Computed values

Formula & Symmetry & Case & Functional & Remark & Result \\
\hline
Sr4MoVO8 & Cmmm & neutral Sr vacancy (site 2 of 2), 28-atom cell & HSE06 & - & density of states within about 0.4 eV of the Fermi energy 0.041 states/eV per atom; largest single-site spin moment (m_max) 1.409 Bohr magnetons \\
Ti₄O₅ & No. 87 & Cd atom occupying a Ti lattice site (CdTi), 1 in 16 & GFN1-xTB (tight binding) & - & density of states within about 0.4 eV of the Fermi energy 1.788 states/eV per atom \\
Ca₂HfIr₃ & No. 194 & neutral Hf antisite on the Ir site (HfIr), 36-atom cell & vdW-DF-cx & - & density of states within about 0.4 eV of the Fermi energy 0.627 states/eV per atom \\
RhCu₇ & No. 225 & neutral N in an interstitial position (Nᵢ), 32-atom cell & r2SCAN & - & density of states within about 0.4 eV of the Fermi energy 0.363 states/eV per atom \\
Ni₂Ge (dinickel germanide) & No. 194 & Mo atom occupying a Ge lattice site (MoGe), 25% Mo & PBEsol & - & density of states within about 0.4 eV of the Fermi energy 0.754 states/eV per atom \\
Zr2Sn & I4/mcm & neutral Zr vacancy, 24-atom cell & HSE06 & - & density of states within about 0.4 eV of the Fermi energy 0.489 states/eV per atom \\
hexagonal tantalum diboride & - & Br atom occupying a B lattice site (BrB), 1 in 16 & HSE06 & - & density of states within about 0.4 eV of the Fermi energy 0.233 states/eV per atom \\
Ni3Sn-type Ni₃In & - & - & MVS & - & density of states within about 0.4 eV of the Fermi energy 0.957 states/eV per atom; electron spin polarization in an energy window around EF -57.61 %; largest single-site spin moment (m_max) 0.348 Bohr magnetons \\
NbMo3S2Se6 & Cm & - & r²SCAN+rVV10 & - & density of states within about 0.4 eV of the Fermi energy 0.276 states/eV per atom \\
Zr5Sn3C & P63/mcm & neutral Sn-on-Zr antisite (8-fold site), 36-atom cell & PBEsol & doubtful: the average over energy may be far from the value at the Fermi level itself, and can even change the other way & density of states within about 0.4 eV of the Fermi energy 0.499 states/eV per atom \\
Ni₂AuInSb & No. 156 & neutral interstitial Ni (Niᵢ), 45-atom cell & OFR2 & - & density of states within about 0.4 eV of the Fermi energy 0.455 states/eV per atom \\
V2RhPt & Cmmm & - & PBEsol & - & density of states within about 0.4 eV of the Fermi energy 0.886 states/eV per atom \\